First-principles data

| Formula | System | Theory | Remark | Result |
|---|---|---|---|---|
| clean In0.5Ga0.5As(110) | surface As atom (bonded to H, 2 Ga and In; 0.6 Å below the adsorbate-free surface's top heavy atom) beside reacted HCl (split into Cl (on In) and H (on As)), coverage 0.69 × 10¹⁴ cm⁻² | r2SCAN ΔSCF on r2SCAN+rVV10 geometries | its lab check passed, but had no case like this; the alloy is an ordered stand-in; other products may be lower | core-level As 3d5/2 binding-energy shift (relative to the substrate's own line) 0.75 eV; initial-state part of the As 3d5/2 shift (relative to the substrate's own line) 0.42 eV; final-state (screening) part of the As 3d5/2 shift (relative to the substrate's own line) 0.33 eV |
| gaseous trimethylarsine (AsMe3) | As atom (bonded to 3 C), single molecule in vacuum | all-electron r2SCAN ΔSCF on r2SCAN+rVV10 geometries | its lab check passed, but lacked some of these elements | core-level As 3d5/2 binding-energy shift (relative to As bonded to 3 H in gaseous AsH3) -1.22 eV |